DFT results

crystal; symmetry; case; method; remark; result
Ba2Zn2SiGe; P-6m2, no. 187; -; MACE-MPA-0 (machine-learned potential); -; "elastic stiffness coefficient c44 22.78 GPa; ν_VRH 0.257; polycrystalline P-wave velocity 3.891 km s⁻¹; speed of sound (shear waves, polycrystal) 2.224 km s⁻¹; elastic Debye temperature θD 242.2 K"
gallium antimonate (GaSbO4); F-43m, no. 216; -; DFT-PBEsol; doubtful: two programs disagree under PBEsol; average volume per atom 25.0 Å³/atom
Ti3Ni; Pm-3n, no. 223; -; HISS; -; minimum optical phonon frequency ω_min at the Γ point (imaginary modes negative) -168.6 1/cm
TaRe3; P4/nmm, no. 129; -; DFT-PBEsol; -; minimum optical phonon frequency ω_min at the Γ point (imaginary modes negative) 75.13 1/cm
LuAlCO; R-3m, no. 166; in the ScAlCO lattice; WC; -; computed Eg 0.18 eV
MgScTiCSn; Pmmm, no. 47; -; DFT-HSE06; -; incompressibility 114 GPa
LaCoP; I4_1md, no. 109; (001) plane strained biaxially by +1.6%, remaining dimensions unchanged; DFT-r2SCAN; -; minimum optical phonon frequency ω_min at the Γ point (imaginary modes negative) 75.64 1/cm
In2SrF4; I4/mmm, no. 139; -; DFT (LDA); -; "minimum optical phonon frequency ω_min at the Γ point (imaginary modes negative) 62.86 1/cm; average high-frequency dielectric constant 5.854; long-wavelength refractive index n∞ averaged over polarisation directions 2.419"
Ru3CuAl4; Pmmm, no. 47; -; DFT-PBEsol; -; elastic Debye temperature θD 545.9 K
BaPd2Ge; R-3m; -; DFT-PBEsol; -; "minimum optical phonon frequency ω_min at the Γ point (imaginary modes negative) 54.03 1/cm; phonon-induced electrical resistivity parallel to the basal plane at 300 K 13.11 micro-ohm cm; phonon-limited electrical resistivity ρc at 300 K 169.3 micro-ohm cm; electron-phonon mass enhancement parameter λ 0.517; electron mean free path (EMFP) at 300 K 6.120 nm"
3R-silver indium oxide; -; -; DFT-PBEsol; -; maximum phonon frequency at Γ (simulation cell) 600.6 1/cm
HfZrSe2Te2; P-6m2, no. 187; -; r2SCAN+rVV10; -; formation energy per atom -1.10 eV/atom
PdMg; R-3m, no. 166; -; DFT-PBEsol; -; maximum phonon frequency at Γ (simulation cell) 281.2 1/cm
CoAl2; I4/mmm, no. 139; in the RuAl2 lattice; DFT (LDA); -; "near-Fermi-level density of states (DOS, window half-width ≈ 0.2 eV) 0.559 states/eV per atom; average electron speed at the Fermi level 2.910 10⁵ m/s"
VNb4; C2/m; -; HSEsol; doubtful: it relaxed to a cell whose proportions differ from the given one's by over 8%; minimum optical phonon frequency ω_min at the Γ point (imaginary modes negative) 44.78 1/cm
Zn3Ga3SbAs2S3; Cm, no. 8; -; DFT-PBEsol; -; formation energy per atom -0.47 eV/atom
VPtTe4; P-3m1; -; r2SCAN+rVV10; -; average volume per atom 25.7 Å³/atom
Ta4Ru3; P6/mmm, no. 191; -; DFT-PBEsol; -; average volume per atom 16.0 Å³/atom
Cu2ZnTiS4; I-42m; -; AM05; -; average volume per atom 18.7 Å³/atom
magnesium fluorotitanate (MgTiF6); C2/m, no. 12; -; DFT-PBEsol; -; static dielectric constant κ 6.3
Ti2Au; I4/mmm; -; DFT-PBEsol; -; minimum optical phonon frequency ω_min at the Γ point (imaginary modes negative) 125.8 1/cm
Y3InN; Pm-3m, no. 221; (001) plane strained biaxially by +2.25%, remaining dimensions unchanged; BEEF-vdW; -; "near-Fermi-level density of states (DOS, window half-width ≈ 0.2 eV) 0.451 states/eV per atom; energy relative to the unstrained structure 14.11 meV per atom; avg. in-plane stress (+ = tension) 4.248 GPa"
HfRuRhGa; F-43m; -; DFT-HSE06; -; minimum optical phonon frequency ω_min at the Γ point (imaginary modes negative) 178.1 1/cm
HfCr2N; P4/nmm; -; MACE-MPA-0 (machine-learned potential); -; incompressibility 242 GPa